Crystal	System	Method	Remark	Result
SiO2/Si(001) under 1.5% biaxial compressive strain	Si atom (bonded to 1 H at 1.52 Å and 4 O at 1.70 to 1.72 Å; bonded to the added H; 5.4 Å into the amorphous SiO2 from the interface) at interstitial H (charge -1; 5.1 Å into the amorphous SiO2 from the interface) in a stack	PBEsol ΔSCF on HSE06 geometries	atoms' shifts narrowly missed their lab check; one small model of the interface; the frozen core made Si's shifts 12% too large in test molecules; includes this model's interface dipole	Si 2p core-level shift relative to the mean binding energy inside defect-free Si 1.94 eV; initial-state contribution to the Si 2p core-level shift relative to the mean line position inside the defect-free Si -0.12 eV; Si 2p BE shift due to core-hole screening, relative to the mean line inside the Si in the absence of the defect 2.06 eV
interface model of orthorhombic Hf0.5Zr0.5O2(100) on a-SiO2	Si atom (bonded to 4 O at 1.59 to 1.80 Å; 2.7 Å from the defect's centre; 4.5 Å into the amorphous SiO2 from the interface) at an O vacancy (charge +2; 5.7 Å into the amorphous SiO2 from the interface) in a stack	HSE06 ΔSCF	atoms' shifts narrowly missed their lab check; one small model of the interface; the alloy is an ordered stand-in; includes a wider rearrangement of the stack; the frozen core made Si's shifts 12% too large in test molecules	Si 2p binding energy shift relative to the average inside the defect-free amorphous SiO2 1.23 eV
Si4O5N2 on Si(001)	Si atom (bonded to 1 O at 1.64 Å and 3 Si at 2.36 to 2.48 Å; 2.5 Å from the defect's centre; 1.1 Å into the Si from the interface) at a regular Si-Si bond with added F (charge -1; 1.0 Å into the Si from the interface) in a stack	r2SCAN ΔSCF on HSE06 geometries	atoms' shifts narrowly missed their lab check; one small model of the interface; atoms move off their sites; a bond of the stack has broken; the frozen core made Si's shifts 12% too large in test molecules	Si 2p core-level shift relative to the mean binding energy inside defect-free Si 0.52 eV
epi-Si0.75Ge0.25 on (001) Si with no strain relaxation	Si atom (bonded to 3 Si at 2.36 to 2.43 Å; 2.1 Å from the defect's centre; 7.5 Å into the Si from the other interface) at a Si vacancy (charge -2; 7.5 Å into the Si from the interface) in a stack	r2SCAN ΔSCF on HSE06 geometries	atoms' shifts narrowly missed their lab check; one small model of the interface; the frozen core made Si's shifts 12% too large in test molecules; includes this model's interface dipole	Si 2p binding energy minus its average over interior sites of the Si0.75Ge0.25 without the defect -0.93 eV